PET-OMat-S (machine-learned potential) predicts that Ta₃VW₂C₃ (P3m1) has a bulk modulus B0 of 252 GPa.
DFT (PBEsol) predicts that InB3N4 (Cm) has a bulk modulus B0 of 221 GPa.
DFT (PBEsol) predicts that L12 ZrRh₃ has a bulk modulus B0 of 240 GPa.
DFT (PBEsol) gives Hf₂N₂Se (Immm) a bulk modulus B0 of 134 GPa.
DFT (PBEsol) predicts that Ba6TiO8 (Fm-3m) has a bulk modulus B0 of 85 GPa.
DFT (PBEsol) gives Fr2Rb6Te3Se (Fmm2) a bulk modulus B0 of 13 GPa.
DFT (PBEsol) gives Rb₂InBiBr₆ (R3) a bulk modulus B0 of 15 GPa.
SevenNet-l3i5 (machine-learned potential) gives Pd3Al (P4/mbm) a bulk modulus B0 of 160 GPa.
DFT (PBEsol) predicts that TaW₂MoAs₄ (Pmm2) has a bulk modulus B0 of 206 GPa.
DFT (PBEsol) predicts that NbCd3 (Pm-3m) has a bulk modulus B0 of 113 GPa.
MACE-MPA-0 (machine-learned potential) gives HfW₂NbSi₄ (Pm) a bulk modulus B0 of 187 GPa.
hybrid DFT (HSE06) predicts that V2MoAu (P4/mmm) has a bulk modulus B0 of 215 GPa.
DFT (PBEsol) gives ZnYAl₄ (Immm) a bulk modulus B0 of 76 GPa.
DFT (PBEsol) gives BaSrSn2N4 (I-4) a bulk modulus B0 of 88 GPa.
SevenNet-0 (machine-learned potential) gives Zr₂Pt₂GeSi (R3m) a bulk modulus B0 of 144 GPa.
EAM (force field) gives Co₃Pt (Pm-3m) a bulk modulus B0 of 193 GPa.
hybrid DFT (HSE06) gives La₂SnSe (P4/mmm) a bulk modulus B0 of 58 GPa.
DFT (PBEsol) predicts that KRbMg2Bi2 (P4mm) has a bulk modulus B0 of 21 GPa.
MACE-MPA-0 (machine-learned potential) gives SrIrNiZn (R3m) a bulk modulus B0 of 70 GPa.
PET-OMat-S (machine-learned potential) gives Sc₂ZrTiAg₈ (I4/mmm) a bulk modulus B0 of 96 GPa.
DFT (PBEsol) predicts that MgV₂Se₄ (C2/m) has a bulk modulus B0 of 75 GPa.
hybrid DFT (HSE06) predicts that YInOSe₂ (P4/nmm) has a bulk modulus B0 of 77 GPa.
DFT (PBEsol) predicts that Ba2MgInZn2Ga4 (C222) has a bulk modulus B0 of 50 GPa.
PET-OMAD-S (machine-learned potential) predicts that MoRh₂Al₃ (P4/mmm) has a bulk modulus B0 of 188 GPa.